DFT (r2SCAN) gives YScPtZn in F-43m a calculated band gap Eg of 0.00 eV.
DFT (r2SCAN) predicts that Ca8Ir2Pt in Cm has a ρλ product along the least favorable axis of 36.2 ×10⁻¹⁶ Ω m².
DFT (r2SCAN) predicts that Sc3RhC4 in Immm has an unscreened free-electron (Drude) plasma energy of 3.52 eV, a minimum Drude plasma frequency over polarization directions of 1.47 eV, a lowest plasmon energy of 12.76 eV, an opaque-surface solar absorptance α_sol of 55 %, a daylight transmission at 10 nm thickness of 28 % and an energy width ΔE of the hyperbolic window of 0.51 eV.
DFT (r2SCAN) gives Sc2Bi in I4/mmm a ⟨V_Bader⟩(Sc) of 16.0 Å^3 and a ⟨V_Bader⟩(Bi) of 42.5 Å^3.
DFT (r2SCAN) gives AlRuO4 in P21/c an electron effective mass mn* (density of states) of 9.4 m₀, an effective DOS Nc (T = 300 K) of 7.3e+20 cm^-3, an energy difference from the first conduction band to the next with the same spin of 0.00 eV, an effective hole mass of 3.0 m₀, a hole density-of-states effective mass of 9.2 m₀ and a VB effective density of states at 300 K of 7e+20 cm^-3.
DFT (r2SCAN) predicts that CaSiAs2 in C2/c has a calculated band gap Eg of 1.25 eV.
r2SCAN+rVV10 gives Zr3TaSe8 in R-3m a calculated E_gap with SO coupling of 0.00 eV.
DFT (r2SCAN) gives BaSrInGa in Amm2 an absorptive part ε2 of the interband dielectric function averaged from 800 to 2500 nm of 21.